| Formula | Case | Functional | Remark | Result |
|---|---|---|---|---|
| a-InGaZnO (In:Ga:Zn = 3:1:2) | Zn atom (bonded to 4 O; 1.97 Å from the defect) at an O vacancy (charge +2; the missing O was bonded to 1 In, 1 Ga and 2 Zn; nearest metals Zn at 2.0 Å, Zn at 2.3 Å, In at 2.6 Å, Ga at 2.6 Å and In at 3.3 Å) | HSE06 on r2SCAN geometries | such values missed their lab check; a learned potential made the glass | electric quadrupole interaction constant C_Q(⁶⁷Zn) 15.2 MHz |
| gaseous SiEt3Cl | name: chlorotriethylsilane | ωB97X-D3(BJ) | - | distance from the silicon centre to a ligand carbon atom 1.866 Å; silicon–chlorine distance 2.081 Å; min ∠C-Si-C 111 deg; largest ∠C–Si–C 112 deg; smallest C–Si–Cl bond angle 107 deg; maximum C–Si–Cl valence angle 108 deg |
| atomic Cl adsorbed on GaN(0001), with H on three in four of the top Ga atoms | θ = 0.95 nm⁻² | rev-vdW-DF2//r2SCAN+rVV10 | not checked against measurements; a self-trapped state could be lower; the gap nearly closes, so it's sensitive to the cell and method; the slab has an unscreened polarization field; at best metastable, as a reacted form is lower in r2SCAN+rVV10 | adsorption energy (negative if bound) -2.05 eV; energy of adsorption from half an isolated Cl2 molecule -0.64 eV |
| Ca-Hf co-doped wurtzite GaN with 8.33% Ca and 8.33% Hf on the cation sites | zero stress, one Ga40Ca4Hf4N48 special quasirandom structure (SQS) | r2SCAN+rVV10 | this method missed its lab check | ε_xx^∞ (x ⊥ c) 5.64; ε_∞,∥ 5.82 |